{"compound": "Au3SbBi2", "space_group": "Cmcm, no. 63", "method": "PBEsol", "formation energy from the elements [eV/atom]": -0.06}
{"compound": "MgMoF6", "space_group": "C2/m, no. 12", "system": "atomically thin sheet, 1L", "method": "vdW-DF-C09", "workfunction [eV]": 6.07}
{"compound": "GeSiN2O", "space_group": "Pmm2, no. 25", "system": "neutral O vacancy (VO) (next to 2 Si), simulation box of 40 atoms", "method": "HSE06", "mean radial displacement of the defect's first coordination shell (positive outward) [angstrom]": -0.244, "largest displacement of a host atom [angstrom]": 0.271}
{"compound": "LaRhBN", "space_group": "P4/nmm", "system": "(001) surface, 22.4 Å film", "method": "HSE06", "theoretical VBM–CBM gap [eV]": 0.00}
{"compound": "Cu2ZrTe3", "space_group": "C2/m, no. 12", "method": "PET-OMAD-S (machine-learned potential)", "volume [Å^3/atom]": 24.2}
{"compound": "Mg3Ir2CuIn3", "space_group": "P-62m, no. 189", "system": "Ca dopant on a Mg site (CaMg), substitution level 1/9", "method": "HSE06", "near-Fermi-level density of states (DOS, window half-width ≈ 0.4 eV) [states/eV per atom]": 0.348}
{"compound": "WHfSiGe3", "space_group": "C2, no. 5", "method": "LDA", "R at 589 nm [%]": 53.70, "n at 589 nm": 4.364, "absorption index k at 589 nm": 2.989, "n at 193 nm": 1.600, "absorption index k at 193 nm": 3.395}
{"compound": "PrCu2Ge2", "space_group": "I4/mmm", "method": "PBEsol", "volume [Å^3/atom]": 16.9}
{"compound": "NbRh2Al", "space_group": "P4/mmm", "method": "TM", "near-Fermi-level density of states (DOS, window half-width ≈ 0.2 eV) [states/eV per atom]": 0.541, "average electron speed at the Fermi level [10⁵ m/s]": 5.742}
{"compound": "Ca2In3(100)", "space_group": "Fdd2, no. 43", "system": "8.1 Å thick layer", "method": "HSE06", "near-Fermi-level density of states (DOS, window half-width ≈ 0.2 eV) [states/eV per atom]": 0.444}
{"compound": "CoPtNi2Al4", "space_group": "I4/mmm, no. 139", "method": "PBEsol", "near-Fermi-level density of states (DOS, window half-width ≈ 0.4 eV) [states/eV per atom]": 0.499, "DOS spin polarization near EF [%]": -11.50, "largest on-site spin moment [μB]": 0.683}
{"compound": "Ca2MnSnSe4", "space_group": "P2/m, no. 10", "system": "neutral Sn-on-Se antisite (SnSe) (next to 3 Ca, 1 Mn and 2 Sn), 32-atom host supercell, chemical potentials taken from the elemental phases", "method": "r²SCAN+rVV10", "E_form [eV]": 3.88}
{"compound": "Co2Se3", "space_group": "R-3c", "method": "SevenNet-0 (machine-learned potential)", "modulus of rigidity (Hill average) [GPa]": 28.36, "E_Hill [GPa]": 77.98, "c11 [GPa]": 148.5, "c12 [GPa]": 81.27, "c13 [GPa]": 89.54, "c33 [GPa]": 120.7}
{"compound": "Zr8In2C3N3", "space_group": "P-3m1, no. 164", "system": "neutral C vacancy (VC) (site 2 of 2), 48-atom host supercell, chemical potentials taken from the elemental phases", "method": "HSE06", "remark": "doubtful: it includes the strain energy of another functional's geometry", "E_form [eV]": 2.79}
{"compound": "SrCu2O2", "space_group": "I41/amd, no. 141", "system": "Fe dopant on a Cu site (FeCu), substitution level 1/12", "method": "r2SCAN", "a [angstrom]": 5.481, "unit-cell edge length c [angstrom]": 9.783, "mean dopant–neighbour distance over the 2 closest atoms [angstrom]": 1.829, "ΔV_atom/V_atom [%]": 0.680}
{"compound": "Ti3Ta3C4Si2", "space_group": "P-3m1, no. 164", "system": "neutral C vacancy (VC) (site 2 of 2), simulation box of 48 atoms", "method": "r2SCAN", "mean radial displacement of the defect's first coordination shell (positive outward) [angstrom]": 0.043, "largest displacement of a host atom [angstrom]": 0.046}
{"compound": "K2TiRuO6", "space_group": "Fm-3m", "system": "neutral K vacancy, 40-atom cell", "method": "r2SCAN", "mean radial displacement of the defect's first coordination shell (positive outward) [angstrom]": -0.001, "largest displacement of a host atom [angstrom]": 0.041}
{"compound": "Sb3Te2", "space_group": "R-3m", "system": "neutral Te vacancy, 65-atom cell", "method": "LDA", "near-Fermi-level density of states (DOS, window half-width ≈ 0.4 eV) [states/eV per atom]": 0.493}
{"compound": "AlInGa6Te6Se2", "space_group": "Cm", "method": "rev-vdW-DF2", "calculated density [g cm⁻³]": 5.133, "mean nearest-neighbour (NN) spacing [angstrom]": 2.564, "a [angstrom]": 34.37, "cell parameter along the b axis [angstrom]": 4.058, "unit-cell edge length c [angstrom]": 7.030, "angle β between the conventional lattice vectors a and c [deg]": 101.7}
{"compound": "Cs2MnSnTe4", "space_group": "P-1, no. 2", "method": "PBE0", "theoretical maximum gap around the Fermi energy [eV]": 2.313, "theoretical HOMO-LUMO energy gap ΔEHL [eV]": 2.313, "largest on-site spin moment [μB]": 4.466}
{"compound": "MgZnS2(010)", "space_group": "Pmc21, no. 26", "system": "20.3 Å thick layer", "method": "HSE06", "theoretical VBM–CBM gap [eV]": 3.79}
{"compound": "Pb8S5Se3", "space_group": "Pm, no. 6", "system": "As dopant on a S site (AsS) (site 2 of 5), substitution level 1/10", "method": "r2SCAN", "a [angstrom]": 7.388, "cell parameter along the b axis [angstrom]": 4.262, "unit-cell edge length c [angstrom]": 14.23, "mean dopant–neighbour distance over the 6 closest atoms [angstrom]": 2.966, "ΔV_atom/V_atom [%]": -0.353}
{"compound": "Mg3WO6(010)", "space_group": "P21/c, no. 14", "system": "10.6 Å thick layer", "method": "N12-SX", "CBM depth below vacuum [eV]": 2.22}
{"compound": "Rh2Al5", "space_group": "P63/mmc, no. 194", "system": "Zn dopant on a Rh site (ZnRh) (12-fold site), substitution level 1/8", "method": "r2SCAN", "near-Fermi-level density of states (DOS, window half-width ≈ 0.4 eV) [states/eV per atom]": 0.242}